DFT results

[HISS+SOC] In₂Hg₂Cu₂TeS₅ [P1, No. 1]: calculated direct band gap = 0.837 eV
[mBEEF] Fe₃Cd₂Si [R3̄m, No. 166], +0.8% equibiaxial strain in (0001): magnetization M = 1.2 Bohr magnetons per atom
[r2SCAN meta-GGA] Al₂InN₃ [I4̄m2, No. 119], uniaxial [110] strain of -1.5%: calculated direct band gap = 2.187 eV
[HSE03] MgGeP₂ [P4̄m2, No. 115], uniaxial [100] strain of -0.5%: V/N = 22 Å³ per atom